| compound | system | method | remark | O transfer energy from the film into the electrode [eV] |
|---|---|---|---|---|
| short-circuited IrO₂(100)/ZrO₂(001)/IrO₂(100) capacitor with a polar Pca2_1 film and O-terminated electrodes | 8 cation planes thick, rutile IrO2 strained to fit the film, single domain, polarization counted from cubic fluorite, polarized from bottom to top, with one O moved from the film's outermost layer into the electrode at the top interface, one per 80 Å², neutral cell | LDA on r2SCAN+rVV10 geometries | the same calculation in r2SCAN+rVV10 missed its lab check; an electrode reconstructed; the film didn't stay uniform, so its phase and any polarization are only the starting ones | 5.65 |
| a shorted capacitor of polar (Pca21) Hf0.5Zr0.5O2 (001) between V(110) electrodes | 8 cation planes thick, ordered alloy, bcc V strained to fit the film, abrupt single-domain model, polarization counted from cubic fluorite, polarized from bottom to top, with one O moved from the film's outermost layer into the electrode at the top interface, one per 79 Å², neutral cell | LDA on r2SCAN+rVV10 geometries | the same calculation in r2SCAN+rVV10 missed its lab check | 0.15 |